SrAcTcN4 (P21/m) / r2SCAN meta-GGA / strontium electric field gradient (V_zz) -8.47 ×10²¹ V/m² / Sr quadrupolar asymmetry parameter η_Q 0.67 / magnitude of C_Q(Sr) 62.5 MHz / frequency of the uppermost Sr NQR line 10.0 MHz / actinium electric field gradient (V_zz) -29.8 ×10²¹ V/m² / Ac quadrupolar asymmetry parameter η_Q 0.71
Pt₂RhIn (P4/mmm) / r2SCAN meta-GGA / rhodium electric field gradient (V_zz) -2.78 ×10²¹ V/m² / Rh quadrupolar asymmetry parameter η_Q 0.00 / indium electric field gradient (V_zz) 1.78 ×10²¹ V/m² / In quadrupolar asymmetry parameter η_Q 0.00 / magnitude of C_Q(In) 33.3 MHz / frequency of the uppermost In NQR line 5.55 MHz
Pd₇InSb₂As₂ (I4/mmm) / r2SCAN meta-GGA / ε″ (interband, 3 eV) 9.5 / ε″ (interband, 5 eV) 4.6
Cs2Rb3F6 (C2/m) / r2SCAN meta-GGA / g(E_F) 1.00 per eV per atom
Sr₂MnMoN₄ (Pmmn) / r2SCAN meta-GGA / shortest Mo–N distance 1.85 Å / shortest Mn–N distance 2.03 Å / shortest Sr–N distance 2.52 Å
LaPtAuIn (F4̄3m) / r2SCAN meta-GGA / ε″ (interband, 3 eV) 11 / ε″ (interband, 5 eV) 7.3
BaGdCuSe₃ (Cmcm) / r2SCAN+rVV10 shifted to the HSE06 gap / refractive index n (λ → ∞) 2.58 / high-frequency dielectric constant 6.67 / optical constant n at 589 nm 2.81 / Δn (long-wavelength limit) 0.084 / birefringence at 589 nm 0.099 / direct absorption edge (α = 1 μm⁻¹) 2.45 eV
ZnSb₂ (P4₃2₁2) / r2SCAN+rVV10 / volume per atom 30.6 A^3/atom
Pu₂F₅ (C2/c) / r2SCAN meta-GGA / density-of-states mass of conduction electrons 43 m0 / conduction band effective density of states N_c at room temperature 7.1e+21 per cm³ / energy separation to the next conduction band of the same spin 0.00 eV / density-of-states mass m_d* for holes 39 m0 / effective density of states for holes at room temperature 6e+21 per cm³ / E(VB) − E(VB−1) in the spin channel of the valence-band maximum 0.00 eV
ScMoO₄ (Pbcn) / r2SCAN+U shifted to the HSE06 gap / refractive index n (λ → ∞) 2.52 / high-frequency dielectric constant 6.37 / optical constant n at 589 nm 2.58 / Δn (long-wavelength limit) 0.121 / birefringence at 589 nm 0.020 / direct absorption edge (α = 1 μm⁻¹) 1.61 eV
HfAlSi (Cmcm) / r2SCAN meta-GGA / distance between nearest silicon atoms 2.61 Å / distance between nearest aluminum atoms 2.68 Å / shortest Hf–Si distance 2.71 Å
In₂UI₄Cl₂ (C2/m) / r2SCAN+rVV10 shifted to the HSE06 gap / refractive index n (λ → ∞) 2.16 / high-frequency dielectric constant 4.67 / optical constant n at 589 nm 2.27 / Δn (long-wavelength limit) 0.066 / birefringence at 589 nm 0.077 / direct absorption edge (α = 1 μm⁻¹) 2.45 eV
Pd₆CuSn₂ (P4₂/mnm) / r2SCAN meta-GGA / reflectance (λ = 450 nm) 49 % / reflectance (λ = 550 nm) 56 % / reflectance (λ = 633 nm) 62 % / reflectance (λ = 650 nm) 63 %
CuP₃O₈ (C2/m) / r2SCAN meta-GGA / avg. Bader vol. (Cu) 20.4 Å³ / avg. Bader vol. (P) 2.7 Å³ / avg. Bader vol. (O) 14.1 Å³
SrAlCmO₄ (I4mm) / r2SCAN meta-GGA / avg. Bader vol. (Sr) 15.0 Å³ / avg. Bader vol. (Al) 3.1 Å³ / Bader basin volume averaged over Cm sites 16.8 Å³ / avg. Bader vol. (O) 12.7 Å³
Cs₃Li₂GaMo₄O₁₆ (I4̄2d) / r2SCAN meta-GGA / volume per atom 17.4 A^3/atom